Computed values

Compound	Symmetry	Case	Functional	Remark	Result
Pd/Si-terminated Fe2P-type Pd2Si(0001) with one adsorbed F atom per cell	-	cut with its top layer 1.75 Å above the next (Pd/Si) layer, termination variant 1, 145 Å² surface cell	LAK + Boltzmann transport	the same calculation in r2SCAN missed its lab check on pure metals	fraction of drift momentum lost in surface scattering, 1 - p (0 if specular) 0.190; resistivity size-effect coefficient per surface, Δρ × t, thick-film limit 9.15 μΩ cm nm; diffuse scattering cross-section per defect, σ$_{diff}$ 19.1 Å²; Δ(ρt) relative to the clean surface, per defect per nm² 9.19 μΩ cm nm
fluorinated hexagonal wurtzite (P6_3mc) ZnO(10$\bar{1}$0) with 11.9 F/nm²	-	reaction Zn* + 2 F* + H2(g) → Zn vacancy + ZnHF(g) + HF(g) at a top Zn atom (originally bonded to 4 F and 1 O), 1.34 nm² cell	r2SCAN+rVV10	this method missed its lab check on which materials etch; the surface is metastable, as it has a lower form	ΔE$_{rxn}$ per atom removed (overall reaction) 3.01 eV
the gas-phase dissociative electron attachment e⁻ + TMDSO → CH3SiH(O)CH3⁻ + SiHMe2	-	parent molecule: 1,1,3,3-tetramethyldisiloxane	r2SCAN-D4//ωB97X-D3(BJ)	not checked against measurements	thermodynamic threshold energy at 0 K 2.56 eV
2H-MoSe$_{2}$ (space group P63/mmc) doped with 2.0×10²¹ cm⁻³ niobium occupying 12.5% of the molybdenum sites	-	bulk layered crystal, periodic array of neutral dopants, at the undoped r2SCAN+rVV10 lattice, no spin-orbit coupling	TASK on r2SCAN+rVV10 geometries	not checked against measurements	Nb share of the CB edge 1.6 %; CBM spin splitting (minority − majority) 0.019 eV
Ru_4 supported on single-layer h-BN	-	lowest form found, unreacted with the surface	rev-vdW-DF2	the same calculation in r2SCAN+rVV10 missed its lab check	E$_{b}$/n relative to isolated adatoms (positive = attractive) 2.32 eV; reaction energy for cluster(N) → cluster(N−1) + isolated adatom, all adsorbed 3.58 eV; per-atom energy with the bulk metal as zero 3.65 eV; cluster binding energy per atom with respect to atoms in vacuum (> 0 if bound) 3.51 eV; energy to split into supported clusters of 2 and 2 atoms 4.19 eV
O diffusion along the Σ9 (114)[1$\bar{1}$0] STGB in fcc Rh	-	-	RPBE	the same calculation in r2SCAN missed its lab check	energy barrier for interstitial oxygen migration parallel to [1$\bar{1}$0] 0.89 eV; energy barrier for interstitial oxygen migration parallel to [22$\bar{1}$] 1.68 eV
Ru (0001), bare	-	(2,4-dimethylpentadienyl)(ethylcyclopentadienyl)ruthenium adsorbed on a full inhibitor layer of butanal (bound by butanal → C4H7O* + ½ H2; 3.8 per nm²), 1.57 nm² cell	r2SCAN+rVV10	not checked against measurements	molecular ΔE$_{ads}$ (negative for binding) -0.73 eV
gadolinium-doped wurtzite GaN (41.7% of cation sites)	-	stress-free, one quasi-random Ga28Gd20N48 cell, lowest unconstrained path found for polarization reversal in 48 formula units	LDA	not checked against measurements	switching barrier E$_{b}$ 47.2 meV per formula unit
a-InGaZnO$_{4}$ at a low density of 5.53 g/cm³	-	O atom (neighbours Ga at 1.85 Å (which has 4 O), Ga at 1.89 Å (4 O), Zn at 2.03 Å (4 O); 2.53 Å from the defect) at an O vacancy (charge +2; the missing O was bonded to 1 In, 1 Ga and 1 Zn; nearest metals Zn at 2.4 Å, In at 2.5 Å, Ga at 2.7 Å, Zn at 3.0 Å and In at 3.2 Å)	LAK ΔSCF on r2SCAN geometries	not checked against measurements; a learned potential made the glass; without the cell's charged background, about 0.2 eV higher per unit of positive charge	O 1s core-level shift (CLS) from the mean O binding energy in the pristine film 1.35 eV
gaseous Al(dmae)	-	name: (2-dimethylaminoethoxo)aluminium	ωB97M-V//ωB97X-D3(BJ)	-	contribution of aluminum 3s atomic orbitals to the molecular orbital that loses an electron on vertical ionization 56 %; contribution of aluminum 3p atomic orbitals to the molecular orbital that loses an electron on vertical ionization 21 %; contribution of nitrogen 2p atomic orbitals to the molecular orbital that loses an electron on vertical ionization 7 %; contribution of oxygen 2p atomic orbitals to the molecular orbital that loses an electron on vertical ionization 4 %; contribution of carbon 2p atomic orbitals to the molecular orbital that loses an electron on vertical ionization 4 %; rms radius of the hole orbital for vertical ionization 1.8 Å
the gas-phase reaction CH3CH(CH3)NHCCH → CH3CHCH2 + CHCNH2	-	-	ωB97M(2)//PBE0-D3(BJ)	not checked against measurements	Δ$_{r}$H(298 K) 82.8 kJ mol⁻¹
BaPtAs	P213	r2SCAN structure	r2SCAN	without dispersion, so weakly bound layers or chains may lie too far apart	product of bulk resistivity and electron mean free path, ρ₀λ, for constant mean free path 69.4 ×10⁻¹⁶ Ω m²